DFT results

When P substituting for O (PO) (next to 4 Zn) in trigonal CdO₂Zn [P3m1] (1 in 16) is calculated with r²SCAN, the substitution energy is 4.4 eV. When tetragonal Mg₄P₄PbSn [I4̄2m] is calculated with BLYP (remark: doubtful: the cell and its end members may not have kept one structure), the energy of mixing from Mg2PbP2 and Mg2SnP2 in the P-4m2 structure is 0.460 meV/atom. When the (112̄0) surface plane of rhombohedral CoGeNiSi₃ [R3m] (3.9 Å film) is calculated with PBE, the surface energy is 1.3 J/m2. We ran PBEsol on monoclinic GeSiTi₂ [C2/m] and found that its lowest optical phonon at the zone centre (negative if imaginary) is 80.56 cm⁻¹.